Calculated properties

monoclinic hafnium oxide, complex formed by an O self-interstitial and Hf-site Sn, charge +1, spin 1/2, about C1 symmetry, nucleus: O with 1 Sn at 2.05 Å and 2 Hf at 2.07 to 2.15 Å, 3.3 Å from the atom with the most spin
functional: HSE06
isotropic hyperfine parameter a for ¹⁷O: -3.98 MHz
axial component of the ¹⁷O hyperfine tensor, (A∥ − A$_{iso}$)/2: -2.18 MHz
¹⁷O C$_{Q}$: -4.04 MHz
η$_{EFG}$: 0.56
net spin within the atom's Voronoi cell: 0.011 electrons
l = 0 projected spin population in the atom's PAW sphere: 0.001 electrons

α-alumina (space group No. 167), complex formed by Al-site Zn and Al-site Zn, charge -1, spin 1/2, about C1 symmetry, nucleus: O with 3 Al at 1.83 to 1.96 Å and 1 Zn at 2.14 Å, 2.48 Å from the atom with the most spin
functional: PBEsol on HSE06 geometries
remark: HSE06, which gave the structure, may spread the hole too far
isotropic hyperfine parameter a for ¹⁷O: -14.5 MHz
axial component of the ¹⁷O hyperfine tensor, (A∥ − A$_{iso}$)/2: -19.7 MHz
¹⁷O C$_{Q}$: 1.87 MHz
net spin within the atom's Voronoi cell: 0.123 electrons